First-principles data

DFT (LDA) run on lead(II) oxide (PbO) in F4̄3m finished: total energy with respect to the P4/nmm structure = 271.7 meV per atom
vdW-DF-cx run on CoNiCu in P3m1 (remark: doubtful: it includes the strain energy of another functional's geometry) finished: total energy with respect to the P4/nmm structure = 48.41 meV per atom
PBEsol+SOC run on CoNi in C2/m (remark: doubtful: it includes the strain energy of another functional's geometry) finished: total energy with respect to the P4/nmm structure = 8.59 meV per atom
WC run on FeAlGe in P4₂/mmc (remark: doubtful: it includes the strain energy of another functional's geometry) finished: total energy with respect to the P4/nmm structure = 78.68 meV per atom
DFT (LDA) run on HfZrAg in I4mm (remark: doubtful: it includes the strain energy of another functional's geometry) finished: total energy with respect to the P4/nmm structure = -2.41 meV per atom
PET-OMAD-S (machine-learned potential) run on Ca₃Y in Cmmm finished: total energy with respect to the P4/nmm structure = 49.67 meV per atom
RPA@r2SCAN run on B2 TiNi in Pm-3m finished: total energy with respect to the P4/nmm structure = -75.70 meV per atom
DFT (LDA) run on ruthenium monosilicide (RuSi) in Fm3̄m (remark: doubtful: it includes the strain energy of another functional's geometry) finished: total energy with respect to the P4/nmm structure = 523.1 meV per atom
MS0 run on zirconium monosulfide (ZrS) in P6₃mc finished: total energy with respect to the P4/nmm structure = 367.9 meV per atom
DFT (LDA) run on zinc-blende tungsten carbide (remark: doubtful: it includes the strain energy of another functional's geometry) finished: total energy with respect to the P4/nmm structure = 338.3 meV per atom